Within DFT (PBE), the (010) surface plane of ordered RuP₀.₅Sb₀.₅ (space group Pmn2₁, #31) (19.4 Å thick film) is found to have a surface energy of 1.4 J/m².